Zr4PtGa3 (space group Pmm2, #25)
functional: r2SCAN
mean Bader basin volume (Zr): 15.7 Å³
mean Bader basin volume (Pt): 26.9 Å³
mean Bader basin volume (Ga): 21.6 Å³

NaAgPo (space group P4/nmm)
functional: r²SCAN+rVV10
mean Bader basin volume (Na): 10.2 Å³
mean Bader basin volume (Ag): 22.6 Å³
mean Bader basin volume (Po): 47.3 Å³

CaRh6Se8 (space group R-3, #148)
functional: r2SCAN
mean Bader basin volume (Ca): 14.2 Å³
mean Bader basin volume (Rh): 15.9 Å³
mean Bader basin volume (Se): 23.4 Å³

SrWON2 (space group Pmc21, #26)
functional: r2SCAN
mean Bader basin volume (Sr): 15.8 Å³
mean Bader basin volume (W): 9.7 Å³
mean Bader basin volume (O): 12.4 Å³
mean Bader basin volume (N): 13.5 Å³

Lu2Co7 (space group R-3m)
functional: r2SCAN
mean Bader basin volume (Lu): 13.9 Å³
mean Bader basin volume (Co): 13.8 Å³

Ni5CuAl4 (space group P4/mmm, #123)
functional: r2SCAN
mean Bader basin volume (Ni): 16.3 Å³
mean Bader basin volume (Cu): 11.2 Å³
mean Bader basin volume (Al): 5.6 Å³

Y2ScIn3Te6 (space group C2/m)
functional: r²SCAN+rVV10
mean Bader basin volume (Y): 16.6 Å³
mean Bader basin volume (Sc): 12.3 Å³
mean Bader basin volume (In): 29.0 Å³
mean Bader basin volume (Te): 42.3 Å³

Hf2AuZn (space group P4/mmm, #123)
functional: r2SCAN
mean Bader basin volume (Hf): 15.6 Å³
mean Bader basin volume (Au): 25.4 Å³
mean Bader basin volume (Zn): 17.6 Å³

Cs2(H3PO4)(SeO4) (space group P21/c, #14)
functional: r2SCAN
mean Bader basin volume (Cs): 37.0 Å³
mean Bader basin volume (H): 1.3 Å³
mean Bader basin volume (P): 3.0 Å³
mean Bader basin volume (Se): 8.8 Å³
mean Bader basin volume (O): 19.0 Å³

ZnMnInS4 (space group Imma, #74)
functional: r2SCAN
mean Bader basin volume (Zn): 13.9 Å³
mean Bader basin volume (Mn): 10.3 Å³
mean Bader basin volume (In): 14.4 Å³
mean Bader basin volume (S): 25.3 Å³

Ba2InGaSe5 (space group Cmc21, #36)
functional: r²SCAN+rVV10
mean Bader basin volume (Ba): 26.6 Å³
mean Bader basin volume (In): 18.0 Å³
mean Bader basin volume (Ga): 14.7 Å³
mean Bader basin volume (Se): 34.1 Å³

CrRh7 (space group Fm-3m)
functional: r2SCAN
mean Bader basin volume (Cr): 9.6 Å³
mean Bader basin volume (Rh): 14.2 Å³